Calculated properties

PBEsol predicts that a substitutional manganese impurity at the iron site in tavorite-type FeSO<sub>4</sub>F [C2/c] (site fraction 1/4) (remark: not the ground state) has an energy of substitution of -1.00 eV. HSE06 predicts that heazlewoodite-type Ni<sub>3</sub>Se<sub>2</sub> (0001) (d<sub>slab</sub> = 19.0 Å) has a vacuum work function of 5.39 eV. HSE06 predicts that As substituting for Si (next to 6 Co, 1 Fe and 6 Si) in FeCo3Si4 [R3] (1 in 16) has a N(E) within ~0.4 eV of E<sub>F</sub> of 0.102 states/eV per atom, a near-E<sub>F</sub> spin polarization of 97.84 %, a net magnetic moment of the simulation cell (spin only) of 13 μB and a maximum spin magnetic moment on a single atom of 1.292 μB. r2SCAN predicts that a substitutional aluminum impurity at the indium site (site 1 of 3) in In<sub>3</sub>NAsSb [Imm2] (site fraction 1/15) has a N(E) within ~0.4 eV of E<sub>F</sub> of 0.170 states/eV per atom. Experimentally, bulk IrP2 (arsenopyrite, P21/c) has an optical gap of 1.0 eV (powder, 295 K, approximate, diffuse reflectance). r2SCAN predicts that IrP<sub>2</sub> (010) [P2<sub>1</sub>/c] (d<sub>slab</sub> = 11.6 Å) has a calculated band gap of 0.20 eV. r2SCAN predicts that the (010) surface of CsVO3 [Pbcm] (12.1 Å film) has a surface energy of 0.19 J/m2. LDA predicts that a slab cut parallel to the (10-11) plane of Cr<sub>8</sub>Ru<sub>5</sub> (t ≈ 8 Å, outermost Cr atoms replaced with Ta) has a vacuum work function of 4.52 eV. BEEF-vdW gives a (110) film of W3GeSi5 (about 9 Å thick, with Pt for the outermost Ge) a vacuum work function of 4.81 eV. PBEsol predicts that TaNbWSi<sub>6</sub> (100) [Fmm2] (d<sub>slab</sub> = 4.6 Å) has a vacuum work function of 4.37 eV. PBEsol gives TaNb3C4 [Pm-3m] a ρ<sub>calc</sub> of 9.610 g/cm3, a mean nearest-neighbour (NN) spacing of 2.222 angstrom, an a-axis length of 4.443 angstrom, an average distance between Nb and its 6 nearest neighbours of 2.222 angstrom and an average distance between Ta and its 6 nearest neighbours of 2.222 angstrom. GAM predicts that a substitutional silicon impurity at the germanium site in BaAu<sub>2</sub>GeTe<sub>4</sub> [I222] (site fraction 1/4) (remark: doubtful: it includes the strain energy of another functional's geometry) has an energy of substitution of 0.03 eV. LDA gives ordered SnAs<sub>0.8</sub>P<sub>0.2</sub> (001) [I4/mmm] (d<sub>slab</sub> = 14.2 Å) (remark: doubtful: it includes the strain energy of another functional's geometry) a surface energy of 0.49 J/m2.